Calculations on YFeNi2 [R-3m] with r2SCAN meta-GGA yield an average volume per atom of 14.8 Å³/atom.
Calculations on Ag2P2O7 [C2/m] with r2SCAN meta-GGA yield a zz component of the Ag electric-field-gradient tensor in its principal axis system of -9.74 ×10²¹ V/m², a η of the EFG at Ag of 0.36, a zz component of the P electric-field-gradient tensor in its principal axis system of 6.24 ×10²¹ V/m² and a η of the EFG at P of 0.35.
With r2SCAN meta-GGA, we obtain for the lanthanum magnesium silicide LaMgSi [P4/nmm, no. 129] a bulk modulus B of 62 GPa.
Calculations on the silver zinc nickel fluoride AgZnNiF6 [C2/c, no. 15] with r²SCAN+U yield a mean Bader atomic volume of silver of 15.7 Å3, a mean Bader atomic volume of zinc of 8.6 Å3, a mean Bader atomic volume of nickel of 8.6 Å3 and a mean Bader atomic volume of fluorine of 13.4 Å3.